Calculated properties

formula  symmetry  case  theory  remark  substitution energy [eV]
Sn₃HfS₇Se  #8  As substituting for S (AsS) (site 5 of 7), sublattice concentration 1/14  HSE06+D3(BJ)  doubtful: it includes the strain energy of another functional's geometry  2.4